DFT results

At the HSE06 on r²SCAN+rVV10 geometries level, polar orthorhombic (Pca21) HfO2 with Ca on 3.12% of the cation sites and compensating vacancies on 1.56% of the O sites ((001) film at 0% biaxial strain, one quasi-random Hf31CaO63 cell, uniform polarization reversal with oxygen crossing the cation planes, through Pbcm) (remark: not checked against measurements) shows a switching barrier of 196.7 meV per formula unit.
At the DFT (PBEsol) level, Si-substituted Pca2₁ HfO2, 6.25% of cation sites ((111) film at 0% biaxial strain, one quasi-random Hf30Si2O64 cell, uniform polarization reversal through the tetragonal structure) (remark: not checked against measurements; the tetragonal structure is distorted) shows a switching barrier of 33.5 meV per formula unit, an energy of the reversed state relative to the start, with the dopants left in place of 15.5 meV per formula unit and a spontaneous polarization (half the charge switched along c) of 42.5 μC/cm².
At the DFT-LDA level, the polar Pca2₁ phase of ZrO2 with 3.12 cat.% Ca and compensating vacancies on 1.56% of O sites ((111) film at -1% biaxial strain, one quasi-random Zr31CaO63 cell, uniform polarization reversal with the polar and spacer layers swapping roles) (remark: not checked against measurements) shows a switching barrier of 41.5 meV per formula unit, an energy of the reversed state relative to the start, with the dopants left in place of 25.3 meV per formula unit and a spontaneous polarization (half the charge switched along c) of 53.2 μC/cm².
At the r2SCAN meta-GGA level, wurtzite AlN with Zn on 16.7% of the cation sites and V on 8.33% of the cation sites (stress-free, one quasi-random Al36Zn8V4N48 cell, uniform polarization reversal through the layered hexagonal structure) (remark: not checked against measurements; a structure wasn't relaxed in its final electronic state; a structure has almost no gap, so the k-mesh may be too coarse) shows a switching barrier of 233.7 meV per formula unit and an energy of the reversed state relative to the start, with the dopants left in place of 4.4 meV per formula unit.
At the r²SCAN+rVV10 level, wurtzite-type AlN with B substituting 16.7% of the cations in c-axis-oriented columns (stress-free, Al40B8N48 cell, lowest unconstrained path found for polarization reversal in 48 formula units) (remark: not checked against measurements) shows a switching barrier of 90.1 meV per formula unit.
According to DFT (PBEsol), the polar Pca2₁ phase of ZrO2 with 6.25 cat.% Sc and compensating vacancies on 1.56% of O sites ((001) film at -1% biaxial strain, one quasi-random Zr30Sc2O63 cell, uniform polarization reversal through the tetragonal structure) (remark: not checked against measurements) has a switching barrier of 30.4 meV per formula unit, an energy of the reversed state relative to the start, with the dopants left in place of 4.3 meV per formula unit and a spontaneous polarization (half the charge switched along c) of 53.3 μC/cm².
At the r²SCAN+rVV10 level, Ti-substituted Pca2₁ HfO2, 6.25% of cation sites ((111) film at +3% biaxial strain, one quasi-random Hf30Ti2O64 cell, uniform polarization reversal with the polar and spacer layers swapping roles) (remark: not checked against measurements) shows a switching barrier of 26.3 meV per formula unit, an energy of the reversed state relative to the start, with the dopants left in place of 0.0 meV per formula unit, a spontaneous polarization (half the charge switched along c) of 38.9 μC/cm² and a spontaneous polarization (normal to the film) of 22.0 μC/cm².
According to HSE06 on r²SCAN+rVV10 geometries, HfO2 in the polar orthorhombic Pca2_1 structure with Gd replacing 6.25% and Si replacing 3.12% of the cations, charge-balanced by vacancies on 1.56% of the O sites (stress-free, one quasi-random Hf29Gd2SiO63 cell, uniform polarization reversal with oxygen crossing the cation planes, through Pbcm) (remark: not checked against measurements) has a switching barrier of 175.9 meV per formula unit.
According to r²SCAN+rVV10, wurtzite GaN:Ge with 6.25% cation-site substitution and 2.08% of cation sites vacant for charge compensation (stress-free, one quasi-random Ga44Ge3N48 cell, lowest unconstrained path found for polarization reversal in 48 formula units) (remark: not checked against measurements) has a switching barrier of 101.7 meV per formula unit.
At the DFT (PBEsol) level, La/F co-substituted polar orthorhombic ZrO2, La at 12.5% of the cation sublattice and F at 6.25% of the anion sublattice (stress-free, one quasi-random Zr28La4O60F4 cell, lowest unconstrained path found for polarization reversal in 32 formula units) (remark: not checked against measurements) shows a switching barrier of 37.7 meV per formula unit.
According to DFT (PBEsol), w-GaN:Sc with Sc at 16.7% of cation sites (stress-free, one quasi-random Ga40Sc8N48 cell, uniform polarization reversal through the layered hexagonal structure) (remark: not checked against measurements) has a switching barrier of 315.3 meV per formula unit and an energy of the reversed state relative to the start, with the dopants left in place of 0.2 meV per formula unit.
At the HSE06 on r²SCAN+rVV10 geometries level, Si-substituted Pca2₁ ZrO2, 6.25% of cation sites ((111) film at -2% biaxial strain, one quasi-random Zr30Si2O64 cell, lowest unconstrained path found for polarization reversal in 32 formula units) (remark: not checked against measurements; the polar phase is strongly distorted; may be too low) shows a switching barrier of 73.9 meV per formula unit.
According to DFT (PBEsol), the polar o-phase of HfO2 (Pca2_1) with Sn substituting 3.12% of the cations and 1.56% of the O sites left vacant without charge compensation (stress-free, one quasi-random Hf31SnO63 cell, lowest unconstrained path found for polarization reversal in 32 formula units) (remark: not checked against measurements; the path passes a structure below both polar states; the saddle is unconfirmed; a path that begins at a vacancy wasn't tried) has a switching barrier of 57.3 meV per formula unit.
At the r²SCAN+rVV10 level, wurtzite-structure GaN containing 2.08 at.% lithium and 4.17 at.% zirconium relative to total cations (stress-free, one quasi-random Ga45Zr2LiN48 cell, lowest unconstrained path found for polarization reversal in 48 formula units) (remark: not checked against measurements) shows a switching barrier of 110.1 meV per formula unit.
At the HSE06 on r²SCAN+rVV10 geometries level, the polar Pca2₁ phase of ZrO2 with 6.25 cat.% Y and compensating vacancies on 1.56% of O sites ((001) film at 0% biaxial strain, one quasi-random Zr30Y2O63 cell, uniform polarization reversal through the tetragonal structure) (remark: not checked against measurements) shows a switching barrier of 31.4 meV per formula unit.
At the HSE06 on r²SCAN+rVV10 geometries level, w-GaN:Y with Y at 8.33% of cation sites ((0001) film at 0% biaxial strain, one quasi-random Ga44Y4N48 cell, lowest unconstrained path found for polarization reversal in 48 formula units) (remark: not checked against measurements) shows a switching barrier of 93.1 meV per formula unit.